Task: estimate the GGA-PBEsol result for a neutral missing platinum atom (site 3 of 4) in Pt2GeSi (Pmc2_1, No. 26) (supercell size: 32 atoms).
Answer: density of states within about 0.4 eV of the Fermi level 0.268 states/eV per atom

Q: What does HISS give for YbNi2Sn (Pm-3m)?
A: The density of states within about 0.4 eV of the Fermi level is 0.491 states/eV per atom.